Calculated properties

## amorphous SiO2 with 4.1 OH per nm², reaction O-H* + Hf(OtBu)4 → O-Hf(OtBu)3* + tBuOH (Hf(OtBu)4 = tetrakis(tert-butoxo)hafnium) at a full inhibitor layer of trimethoxy(propyl)silane (bound by Si(nPr)(OMe)3 + H* → SiC5H13O2* + CH4O; 2.8 per nm²), less one molecule per cell,, 1.45 nm² cell
HSE06-D3(BJ)//r2SCAN+rVV10 results
remark: not checked against measurements; one patch of a glass that a learned potential made; the slab has a lower form
transition-state energy (relative to the separated reactants): 0.86 eV
reaction energy (from the separated reactants to the adsorbed products): 0.56 eV
reaction energy (from the separated reactants to the separated products): 0.56 eV

## clean Ru(0001), reaction [C6H5N]H* + Ta(NMe2)5 → [C6H5N]Ta(NMe2)4* + HNMe2 (Ta(NMe2)5 = pentakis(dimethylamido)tantalum) at a full inhibitor layer of aniline (bound by aniline → C6H6N* + ½ H2; 1.9 per nm²), less one molecule per cell,, lateral cell area: 1.57 nm²
rev-vdW-DF2//r2SCAN+rVV10 results
remark: not checked against measurements
transition-state energy (relative to the separated reactants): 0.15 eV
activation barrier (from the adsorbed state): 1.22 eV
reaction energy (from the separated reactants to the adsorbed products): -0.63 eV
reaction energy (from the separated reactants to the separated products): -0.77 eV

## clean Cu(111), reaction [CHO2]* + HfCp(NMe2)3 → NMe2* + [CHO2]Hf(C5H5)(NMe2)2* (HfCp(NMe2)3 = (cyclopentadienyl)tris(dimethylamido)hafnium) at a full inhibitor layer of HCOOH (bound by HCOOH → CHO2* + ½ H2; 6.7 per nm²), less one molecule per cell,, lateral cell area: 1.48 nm²
r2SCAN+rVV10 results
remark: not checked against measurements; an unconfirmed saddle
transition-state energy (relative to the separated reactants): -0.55 eV
activation barrier (from the adsorbed state): 0.42 eV

## clean W(110), reaction [C6H5N]H* + Hf(OiPr)4 → [C6H5N]Hf(OiPr)3* + iPrOH (Hf(OiPr)4 = tetraisopropoxohafnium) at a full inhibitor layer of aniline (bound by aniline → C6H6N* + ½ H2; 2.0 per nm²), lateral cell area: 1.48 nm²
optB88-vdW//r2SCAN+rVV10 results
remark: not checked against measurements
transition-state energy (relative to the separated reactants): -1.29 eV
activation barrier (from the adsorbed state): 0.73 eV
reaction energy (from the separated reactants to the adsorbed products): -1.45 eV
reaction energy (from the separated reactants to the separated products): -1.27 eV

## non-crystalline Al<sub>2</sub>O<sub>3</sub> with 7.2 surface OH groups per square nanometer, reaction Mo(CO)6 → Mo(CO)5* + CO at a full inhibitor layer of pivalic acid (bound by tBuCOOH + OH* → C5H9O2* + H2O; 3.6 per nm²), lateral cell area: 1.11 nm²
HSE06-D3(BJ)//r2SCAN+rVV10 results
remark: not checked against measurements; from a constrained structure, not a true saddle; one patch of a glass that a learned potential made; the slab has a lower form
transition-state energy (relative to the separated reactants): 5.79 eV
activation barrier (from the adsorbed state): 6.19 eV

## bare TiN(100), reaction [C4H12NSi]* + Mo(NMe2)4 → NMe2* + [C4H12NSi]Mo(NMe2)3* (Mo(NMe2)4 = tetrakis(dimethylamido)molybdenum) at a full inhibitor layer of bis(dimethylamino)dimethylsilane (bound by SiMe2(NMe2)2 → SiC4H12N* + C2H6N*; 1.1 per nm²), 1.78 nm² cell
optB88-vdW//r2SCAN+rVV10 results
remark: not checked against measurements; a higher saddle may lie on the way; from a constrained structure, not a true saddle
transition-state energy (relative to the separated reactants): 3.33 eV

## a-Si<sub>3</sub>N<sub>4</sub> with 4.3 NH<sub>2</sub>/nm² and 4.3 NH/nm², reaction WF6 → WF5* + F* (opening one of the surface's Si-N bonds), lateral cell area: 1.16 nm²
HSE06-D3(BJ)//r2SCAN+rVV10 results
remark: r2SCAN+rVV10 missed its lab check on barriers; a higher saddle may lie on the way; an unconfirmed saddle; its edge-sharing tetrahedra may be unusually reactive; one patch of a glass that a learned potential made; the slab has a lower form
transition-state energy (relative to the separated reactants): -0.49 eV

## clean Mo(110), reaction MoO2Cl2 → MoO2Cl* + Cl* at a full inhibitor layer of methanesulfonic acid (bound by MeSO3H → CH3SO3* + ½ H2; 5.9 per nm²), lateral cell area: 1.54 nm²
rev-vdW-DF2//r2SCAN+rVV10 results
remark: not checked against measurements; the inhibitors move aside, over an unknown barrier; the top may be a constrained point on the way into the layer
transition-state energy (relative to the separated reactants): 0.47 eV